Computed values

a shorted capacitor of polar (Pca21) HfO2 (001) between W(110) electrodes (8 cation planes thick, bcc W strained to fit the film, abrupt single-domain model, polarization counted from cubic fluorite, polarized from bottom to top, with one O moved from the film's outermost layer into the electrode at the top interface, one per 79 Å², neutral cell) was studied in r2SCAN+rVV10 (remark: not checked against measurements), where its number of electrons that the defect gives the bottom electrode's own atoms (Bader) equals -0.03, its number of electrons that the defect gives the top electrode's own atoms (Bader) equals -0.40, its Bader charge of the moved O equals -1.18 e and its depth of the moved O past the electrode's first metal plane equals 1.18 Å.